Q: What does RPBE at r2SCAN's lattice give for the C-C pair (CO–CO) in bixbyite In₂O₃ (Ia-3) (charge +4, C1 symmetry, local vibrational mode: the 3rd highest of 6 found about its light atoms) (remark: its lab check passed, but had no case like this; further local modes may be missing)?
A: The harmonic wavenumber is 961 cm-1.

Task: estimate the transition-state theory on RPBE with r2SCAN+rVV10's prefactor result for a single W self-adatom on W(110) under 1.5% biaxial compression (remark: not checked against measurements).
Answer: rate per path of hopping in the easiest direction (25 °C) 0.00080 s⁻¹, rate per path of hopping in the easiest direction (100 °C) 0.95 s⁻¹, rate per path of hopping in the easiest direction (250 °C) 3100 s⁻¹ and rate per path of hopping in the easiest direction (400 °C) 270000 s⁻¹

Task: estimate the harmonic transition-state theory on RPBE//rev-vdW-DF2 result for the reaction Ru(dmpd)2* → Ru(CH3C(CH)CHC(CH2)CH3)(dmpd)* + H* on Ru(0001) precovered with 7.5 NH per nm² (1.59 nm² cell, dmpd: 2,4-dimethylpentadienyl) (remark: the barrier may be too high, as the path starts above the reactants' lowest state; may be too fast, as any rise to the separated fragments isn't counted).
Answer: log10 of the reaction probability per collision from the gas (300 °C, if the layer doesn't block it) -27.9

Task: estimate the rev-vdW-DF2 on r2SCAN+rVV10 geometries result for one Pt atom on free-standing monolayer 1H-MoS2 with a vacancy of one Mo and three of its S neighbours (cut from the upper face) (remark: the same calculation in r2SCAN+rVV10 missed its lab check).
Answer: binding energy (at its deepest site, against the free atom, positive if bound) 6.68 eV, energy relative to the free atom (at the transition state for passing through) -4.98 eV, energy relative to an adatom on the pristine sheet (at its deepest site) -3.59 eV and energy relative to an adatom on the pristine sheet (at the transition state for passing through) -1.90 eV

Task: estimate the PBEsol on r2SCAN geometries result for V substituting for Ir at the (111) coherent twin boundary in Ir (Fm-3m) (remark: not checked against measurements; the reference site may not be converged).
Answer: segregation energy (on the site nearest the fault plane, negative if bound) -0.128 eV and segregation energy (on the lowest site near the fault, negative if bound) -0.124 eV

Task: estimate the rev-vdW-DF2//r2SCAN+rVV10 result for the reaction O-H* + Hf(NMe2)4 → O-Hf(NMe2)3* + HNMe2 (Hf(NMe2)4 = tetrakis(dimethylamido)hafnium) at a full inhibitor layer of pyrrole (bound by pyrrole + OH* → C4H4N* + H2O; 3.3 per nm²) on a-HfO₂ slab with 6.7 surface OH per nm² (1.19 nm² supercell) (remark: not checked against measurements; an unconfirmed saddle; one patch of a glass that a learned potential made).
Answer: transition-state energy (relative to the separated reactants) 0.13 eV, activation barrier (from the adsorbed state) 0.97 eV and shift of the transition-state energy by the inhibitor (inhibited less uninhibited surface, each at its best site) 1.80 eV

Task: estimate the LDA result for rutile TiO2 with 1 Hf for Ti in 8 formula units ((110) film at -2% biaxial strain, space group C2/m, the ideal rutile cell's axes a ≤ b) (remark: the same calculation in r2SCAN+rVV10 missed its lab check; for one orientation of the dopants; r2SCAN+rVV10 missed a lab check of how strain shifts anatase's soft mode; undoped rutile TiO2 comes out much too soft).
Answer: soft-mode frequency along a 20 cm-1, soft-mode frequency along b 20 cm-1, soft-mode frequency along c 210 cm-1, soft-mode share of the ionic permittivity along a 0.33, soft-mode share of the ionic permittivity along b 0.33 and soft-mode share of the ionic permittivity along c 0.23

Q: What does r2SCAN+rVV10 give for the reaction [C2H3O2]* + Mo(MeCp)(CO)2(NO) → [C2H3O2]Mo(MeCp)(CO)(NO)* + CO (Mo(MeCp)(CO)2(NO) = dicarbonyl(methylcyclopentadienyl)(nitrosyl)molybdenum) at a full inhibitor layer of acetic acid (bound by AcOH + NH2* → C2H3O2* + NH3; 4.3 per nm²), less one molecule per cell, on amorphous Si₃N₄ surface with 4.3 NH₂ nm⁻² and 4.3 NH nm⁻² (1.16 nm² supercell) (remark: one patch of a glass that a learned potential made; the slab has a lower form)?
A: The reacting Mo-O distance at the transition state is 2.44 Å and the reacting Mo-C distance at the transition state is 2.44 Å.

Task: estimate the r2SCAN-D4//ωB97X-D3(BJ) result for the gas-phase ligand exchange SiF4 + Al(CH3)3 → SiF3CH3 + Al(CH3)2F (remark: not checked against measurements).
Answer: activation enthalpy at 298 K (from separated reactants, singlet path) 16.9 kJ/mol

Q: What does transition-state theory on r2SCAN+rVV10 give for the reaction Ru(cymene)(chd·H)* + H2 → Ru(chd·H)(H2)* + cymene (with further changes of bonds) on methylated amorphous SiO2 (a model of SiOCH), with 2.8 Si-CH3 and 1.4 OH per nm², carrying the product of O-H* + Ru(cymene)(chd) → O-Ru(cymene)(chd·H)* (cell footprint 1.45 nm², gas pressure set to 10 Pa) (remark: not checked against measurements; a lower path may exist; one patch of a glass that a learned potential made; other bonds change too; the slab may have a lower form; with estimated vibrations)?
A: The log10 of the net rate per site in s⁻¹, ignoring competing reactions (150 °C) is -13.5, the log10 of the net rate per site in s⁻¹, ignoring competing reactions (250 °C) is -10.2, the log10 of the net rate per site in s⁻¹, ignoring competing reactions (350 °C) is -7.9 and the log10 of the net rate per site in s⁻¹, ignoring competing reactions (450 °C) is -6.3.

Task: estimate the HSE06 on r2SCAN geometries result for the threading dislocation with b = 1/3⟨11-23⟩ (mixed type) in ZnO (P6₃mc) (b = 1/3⟨11-23⟩, line direction [0001], slip plane (1-100), lowest-energy core found, dislocation dipole with 17 Å core separation) (remark: not checked against measurements; the lowest core is split in two, so its energy depends on the cell).
Answer: line energy (core and elastic parts, mean of two unlike cores) 1.783 eV/Å

Q: What does scalar-relativistic PBE0 give for the Ar + Cs system (two neutral atoms in free space) (lowest electronic state found, relative to the separated-atom limit) (remark: not checked against measurements)?
A: The interaction energy (3.25 Å apart) is 0.145 eV, the interaction energy (3.5 Å apart) is 0.073 eV and the interaction energy (3.75 Å apart) is 0.040 eV.

Q: What does ωB97M-V/SMD//B3LYP-D4 give for the aqueous-phase reaction of OH⁻ with the hydrogen-terminated Si10 cage that cleaves the Si(OH)-Si bond at a corner representing the (111) surface (3 more waters included explicitly, 1 mol dm⁻³ etchant, proceeds directly with no adduct) (remark: this method missed its lab check; the change with temperature is unreliable; a lower path may exist)?
A: The Gibbs energy barrier at 80 °C (largest rise from the reactants or any minimum reached first) is 82.5 kJ/mol and the log10 of the Eyring rate per bond in s⁻¹ (80 °C, 1 mol/L of etchant) is 0.7.

Q: What does rev-vdW-DF2//r2SCAN+rVV10 give for SiMe3(NHSiMe3) adsorbed on Si(100)-(2×1), with one H on each dimer atom (intact molecule, surface coverage 0.85 nm^-2) (remark: not checked against measurements)?
A: The adsorption energy (negative if bound) is -0.49 eV.

Q: What does ωB97M-V//ωB97X-D3(BJ) give for the gas-phase ion-pair formation e⁻ + InHBr2 → InBr2⁺ + H⁻ + e⁻ (remark: not checked against measurements)?
A: The thermochemical threshold energy at 0 K is 9.85 eV.

Q: What does rev-vdW-DF2//r2SCAN+rVV10 give for the etch reaction YF3(s) + 3 CH3OH(g) → Y(OCH3)3(g) + 3 HF(g) of YF₃ bulk (Pnma) (remark: only r2SCAN+rVV10 has a lab check's verdict)?
A: The overall reaction energy per atom removed is 5.81 eV.

Q: What does r2SCAN+rVV10//rev-vdW-DF2 give for the loss of one F atom from adsorbed BF₂ to the Rh(211) surface, leaving BF* and F* (remark: the same calculation in rev-vdW-DF2 missed its lab check; the slab's lower magnetic state isn't used)?
A: The activation barrier from the adsorbed reactant is 0.80 eV.

Q: What does HSE06 ΔSCF on r2SCAN geometries give for an O atom (of a hydroxyl; neighbours Ga at 1.92 Å (which has 4 O), Zn at 2.16 Å (5 O); H at 0.975 Å; 0.97 Å from the defect) at interstitial H (charge +1; as a hydroxyl; nearest metals Ga at 2.3 Å, Zn at 2.4 Å, Zn at 2.6 Å, In at 2.8 Å and In at 2.8 Å) in a-InGaZnO₄ (remark: a learned potential made the glass; includes a lasting rearrangement of the glass; without the cell's charged background, about 0.2 eV higher per unit of positive charge)?
A: The core-level O 1s binding-energy shift (relative to its element's mean in the defect-free film) is 1.11 eV.

Q: What does ωB97M-V//ωB97X-D3(BJ) give for the vapor-phase conversion of Zn(C₂H₅)₂ and BH₃ into ZnH(C₂H₅) and BH₂CH₂CH₃ by exchange of ligands (remark: not checked against measurements)?
A: The reaction enthalpy at 298 K is -43.0 kJ/mol, the Gibbs energy of reaction at 100 °C and 1 bar is -51.7 kJ/mol, the Gibbs energy of reaction at 200 °C and 1 bar is -54.8 kJ/mol, the Gibbs energy of reaction at 300 °C and 1 bar is -58.0 kJ/mol and the Gibbs energy of reaction at 400 °C and 1 bar is -61.3 kJ/mol.

Q: What does HSE give for polar orthorhombic (Pca21) Hf₀.₅Zr₀.₅O₂ with Sc on 12.5% of the cation sites and Nb on 12.5% of the cation sites (cell and ions relaxed to zero stress, single Hf₁₂Zr₁₂Sc₄Nb₄O₆₄ SQS cell, single-domain state, 1 along the long axis, 3 along P measured from the fluorite phase) (remark: not checked against measurements)?
A: The elastic constant C44 is 89 GPa, the elastic constant C55 is 77 GPa and the elastic constant C66 is 120 GPa.

Q: What does HSE06 on r2SCAN geometries give for an In atom (bonded to 5 O; 2.64 Å from the defect) at an O vacancy holding one H (charge -1; as H on metal; the missing O was bonded to 1 In, 1 Ga and 1 Zn; nearest metals In at 2.2 Å, In at 2.6 Å, Ga at 3.3 Å, Zn at 3.6 Å and Ga at 3.8 Å) in amorphous In-Ga-Zn-O (In:Ga:Zn = 2:1:1) (remark: such values missed their lab check, which had only other elements; a learned potential made the glass; it may ionize in a larger cell; metals trap two of the electrons, and in HSE06 such forms are almost never as stable as charge +1; includes a lasting rearrangement of the glass)?
A: The quadrupole coupling C_Q of ¹¹⁵In is -261 MHz.

Q: What does RPBE//rev-vdW-DF2 give for CH₃ adlayer on Al-terminated RuAl(100) (surface cell area 1.07 nm²) (remark: not checked against measurements; at best metastable in rev-vdW-DF2; a forced packing, past saturation)?
A: The mean adsorption energy per adsorbate (negative if bound) (13.0 per nm²) is -0.44 eV.

Task: estimate the r²SCAN result for Ru diffusing by the vacancy mechanism in TiSi₂ (Fddd) (replacing titanium, with a titanium-site vacancy as its partner, axes labelled in order of increasing length a, b, c) (remark: not checked against measurements; an upper bound; activation energies built on it missed their lab check).
Answer: migration barrier (along [011]) 4.27 eV, upper bound on the migration barrier (in all three dimensions) 4.58 eV and top of the highest hop in which the guest moves (above the lowest guest-vacancy pair) 4.11 eV

Q: What does r2SCAN+rVV10 give for Be-substituted rocksalt MgO (1 Be_Mg per 16-f.u. cell) ((111) film at +2% biaxial strain, space group Cm, pseudocubic axes a ≤ b ≤ c) (remark: not checked against measurements; includes local shifts around the defects)?
A: The mean polar displacement of Mg along a is 0.018 Å, the mean polar displacement of Mg along b is 0.020 Å, the mean polar displacement of Mg along c is 0.020 Å and the ionic polarization from formal charges is 12.7 μC/cm².

Task: estimate the r²SCAN result for an O atom (bonded to 1 In, 1 Ga and 1 Zn; 3.15 Å from the defect) at an O vacancy holding one H (charge +1; as H on metal; the missing O was bonded to 2 In and 2 Zn; nearest metals Zn at 2.0 Å, In at 2.1 Å, In at 2.4 Å, Zn at 2.6 Å and Zn at 3.1 Å) in amorphous In-Ga-Zn-O (In:Ga:Zn = 3:1:1) (remark: not checked against measurements; a learned potential made the glass; without the cell's charged background, about 0.2 eV higher per unit of positive charge; with the core hole its sign may differ).
Answer: initial-state O 1s binding-energy shift (relative to its element's mean in the defect-free film) 0.29 eV and initial-state O 1s binding-energy shift (relative to the same atom without the defect) 0.06 eV

Task: estimate the HSE result for an O vacancy with added NH near the a-SiO₂/a-InGaZnO₄ interface (depth in a-InGaZnO₄ = 3.3 Å, relative to interface 1) (remark: one site in one model; includes a wider rearrangement of the stack; not checked against measurements).
Answer: binding energy (positive if bound) relative to a free NH radical (charge +1 before and after) 2.19 eV and binding energy (positive if bound) relative to a free NH radical (charge 0 before and after) 3.91 eV

Task: estimate the rev-vdW-DF2 result for SiHI* → SiH* + I* on the Mo/Si-terminated (110) surface of tetragonal MoSi₂ (remark: the saddle is mainly another motion than the bond's breaking).
Answer: Si-I distance in the transition state (breaking bond) 2.74 Å, magnitude of the transition state's imaginary frequency (rigid slab) 61 cm-1, net Bader charge on the adsorbate in the transition state -0.29 e and zero-point correction to the forward barrier 0.00 eV

Task: estimate the LC-ωPBE + transition-state theory with a kT/h prefactor result for a Si dangling bond (three O back bonds) near the SiO₂/Si(001) interface (model 3) (3.6 Å into the amorphous SiO2 from interface 2, total charge 0, reaction: Si• + H2O → Si-OH + H) (remark: one path at one site in one model; the released atom ends up bonded, not free; not checked against measurements).
Answer: log10 of the zero-point-corrected forward rate per second (at 125 °C) 2.4 and log10 of the zero-point-corrected forward rate per second (at 400 °C) 6.9

Task: estimate the HSE06 on r2SCAN geometries result for a Ga atom (bonded to 4 O; 3.75 Å from the defect) at an O vacancy holding one H (charge +1; as H on metal; the missing O was bonded to 2 In and 1 Ga; nearest metals Ga at 1.7 Å, In at 2.2 Å, In at 2.3 Å, Zn at 2.7 Å and Zn at 3.5 Å) in amorphous In-Ga-Zn-O (In:Ga:Zn = 4:2:3) (remark: such values missed their lab check; a learned potential made the glass).
Answer: quadrupole coupling C_Q of ⁷¹Ga 16.5 MHz

Task: estimate the r2SCAN+rVV10 result for wurtzite AlN with Zr on 12.5% of the cation sites and compensating vacancies on 4.17% of the cation sites (stress-free, one quasi-random Al40Zr6N48 cell, uniform polarization reversal through the layered hexagonal structure) (remark: not checked against measurements).
Answer: switching barrier 149.3 meV per formula unit, energy of the reversed state relative to the start, with the dopants left in place 5.6 meV per formula unit and spontaneous polarization (half the charge switched along c) 117.4 μC/cm²

Task: estimate the r²SCAN result for 1T-IrTe₂ (DFT-r2SCAN optimised crystal structure) (remark: without dispersion, so weakly bound layers or chains may lie too far apart).
Answer: mean Fermi velocity 6.45 ×10⁵ m/s

Task: estimate the r2SCAN + Kubo-Greenwood on PBEsol geometries result for randomly distributed Sc_Al substitutional defects in Al₃Sc (Pm-3m) (c = 12.0/100 per lattice site, or 16% relative to Al sites only, static ions, directional average) (remark: not checked against measurements).
Answer: residual resistivity 121 μΩ cm and residual resistivity per defect concentration 10 μΩ cm per % of sites